Computed values

CuAu-ordered GaAlAs2 (P-4m2), vanadium (V, which isn't a vacancy) on Ga's site, an ordered alloy / HSE06 / distance from the V atom to its nearest neighbour, As (charge -1) 2.51 Å / displacement of the V atom from the lattice site (charge -1) 0.13 Å